rev-vdW-DF2 predicts that Ta(NH₂)Br₂* dissociation into TaBr₂* + NH₂* on the nitrogen-terminated (10-11) surface of ε-TaN has a d_TS(Ta-N), breaking bond of 3.44 Å, a magnitude of the imaginary frequency at the transition state in the rigid-slab approximation of 131 1/cm, a net atomic Bader charges summed over the adsorbate in the transition state of -0.12 e and a ZPVE correction to the forward barrier height of -0.04 eV.